* MgPt₂P (magnesium platinum phosphide) (Pnma): r²SCAN formation energy -0.71 eV/atom